First-principles data

| formula | space group | system | method | remark | result |
|---|---|---|---|---|---|
| AlCu2Ag | #99 | neutral Cu vacancy defect (Vac_Cu) (8-fold site), 32-atom cell | HISS | - | near-Fermi-level density of states (DOS, window half-width ≈ 0.4 eV) 0.219 states/eV per atom |
| MnGe2 | I4/mcm | Zn substituting for Mn, 1 in 8 | DFT-LDA | doubtful: the cells may differ in a second way, such as a distortion that only some of them made, so their differences needn't come from the stated change | near-Fermi-level density of states (DOS, window half-width ≈ 0.4 eV) 0.662 states/eV per atom; electron spin polarization in an energy window around E_F 1.12 % |
| Hf2Pt3Se5Te5 | Cm | As substituting for Se (site 1 of 5), 1 in 10 | TM | - | near-Fermi-level density of states (DOS, window half-width ≈ 0.4 eV) 0.192 states/eV per atom |
| Sn3Ge5 | Cm | Al substituting for Sn (site 3 of 3), 1 in 12 | r2SCAN meta-GGA | - | near-Fermi-level density of states (DOS, window half-width ≈ 0.4 eV) 0.119 states/eV per atom |
| Re2Mo3S10 | #8 | neutral Mo vacancy defect (Vac_Mo) (site 1 of 3), 30-atom cell | r2SCAN+D3(BJ) | doubtful: the average over energy may be far from the value at the Fermi level itself, and can even change the other way | near-Fermi-level density of states (DOS, window half-width ≈ 0.4 eV) 0.253 states/eV per atom |
| Mg8SbAs3N2 | #38 | - | DFT (PBEsol) | - | near-Fermi-level density of states (DOS, window half-width ≈ 0.4 eV) 0.434 states/eV per atom; E_mix (ref. Mg4Sb2N and Mg4As2N, both I4/mmm) 12.09 meV atom⁻¹ |
| Ir4TiSc3 | #123 | neutral Ir vacancy defect (Vac_Ir) (next to 6 Ir, 4 Sc and 4 Ti), 32-atom cell | DFT (PBEsol) | - | near-Fermi-level density of states (DOS, window half-width ≈ 0.4 eV) 0.514 states/eV per atom |
| MoSi2-type Ti2Pd | I4/mmm | Bi substituting for Ti, 10% Bi | HISS | - | near-Fermi-level density of states (DOS, window half-width ≈ 0.4 eV) 0.462 states/eV per atom |
| ordered In0.5Ga1.5NAs | #35 | O substituting for N (O_N), 1 in 8 | r2SCAN meta-GGA | - | near-Fermi-level density of states (DOS, window half-width ≈ 0.4 eV) 0.087 states/eV per atom |
| Mo5VTi2N4 | #25 | neutral N self-interstitial (N_i), 24-atom cell | HSE06 hybrid DFT | - | near-Fermi-level density of states (DOS, window half-width ≈ 0.4 eV) 0.385 states/eV per atom |
| Si5C | #10 | neutral Si vacancy defect (Vac_Si) (site 1 of 5), 24-atom cell | DFT (PBEsol) | - | near-Fermi-level density of states (DOS, window half-width ≈ 0.4 eV) 0.184 states/eV per atom |
| PbO2 | Pnma | Mn substituting for Pb, 1 in 8 | DFT (PBEsol) | - | near-Fermi-level density of states (DOS, window half-width ≈ 0.4 eV) 0.125 states/eV per atom; electron spin polarization in an energy window around E_F 64.85 %; net spin magnetisation per cell 2.647 Bohr magnetons; maximum site-projected spin moment 2.018 Bohr magnetons |
| Zr7C3N4 | #12 | neutral Zr vacancy defect (Vac_Zr) (site 1 of 4), 42-atom cell | DFT (PBEsol) | - | near-Fermi-level density of states (DOS, window half-width ≈ 0.4 eV) 0.240 states/eV per atom |
| PdRuV6 | #200 | neutral Ru vacancy defect (Va_Ru), 32-atom cell | DFT (PBEsol) | - | near-Fermi-level density of states (DOS, window half-width ≈ 0.4 eV) 1.134 states/eV per atom |
| Ti3MoSi4 | Pm | neutral Ti vacancy (site 1 of 3), 32-atom cell | OFR2 | - | near-Fermi-level density of states (DOS, window half-width ≈ 0.4 eV) 0.538 states/eV per atom |
| ordered W0.75Mo0.25C | #187 | neutral Mo vacancy defect (Vac_Mo), 32-atom cell | revTPSS | - | near-Fermi-level density of states (DOS, window half-width ≈ 0.4 eV) 0.228 states/eV per atom |
| Al3Pt4La2Si | #115 | - | HSEsol | - | near-Fermi-level density of states (DOS, window half-width ≈ 0.4 eV) 0.475 states/eV per atom |
| In3Pd4Mg | #139 | neutral Mg vacancy defect (Vac_Mg), 32-atom cell | HISS | - | near-Fermi-level density of states (DOS, window half-width ≈ 0.4 eV) 0.283 states/eV per atom |
| Ag2Au3Ba3 | #11 | In substituting for Ag (In_Ag), 1 in 8 | r2SCAN+SOC | - | near-Fermi-level density of states (DOS, window half-width ≈ 0.4 eV) 0.491 states/eV per atom |
| Au3Ni | #139 | Pd substituting for Au (Pd_Au) (site 3 of 3), 8.33% Pd | DFT-LDA | doubtful | near-Fermi-level density of states (DOS, window half-width ≈ 0.4 eV) 1.070 states/eV per atom; net spin magnetisation per cell 0.059 Bohr magnetons |
| 6R-TaSe2 | - | Cd substituting for Ta (Cd_Ta) (site 1 of 2), 1 in 8 | HSE06 hybrid DFT | doubtful: the cells may differ in a second way, such as a distortion that only some of them made, so their differences needn't come from the stated change | near-Fermi-level density of states (DOS, window half-width ≈ 0.4 eV) 0.358 states/eV per atom |
| SnAuHf4N2 | #187 | neutral Hf on the Au site (Hf_Au), 32-atom cell | r2SCAN+D3(BJ) | - | near-Fermi-level density of states (DOS, window half-width ≈ 0.4 eV) 0.406 states/eV per atom |
| GeSb2Te4 | #166 | under +1.5% of biaxial strain in the (0001) plane (on the ordered crystal's own axes) | DFT (PBEsol) | - | near-Fermi-level density of states (DOS, window half-width ≈ 0.4 eV) 0.449 states/eV per atom |
| V3TaTi4C4 | #160 | Mg substituting for Ti (Mg_Ti) (site 2 of 2), 1 in 8 | OFR2 | - | near-Fermi-level density of states (DOS, window half-width ≈ 0.4 eV) 0.728 states/eV per atom |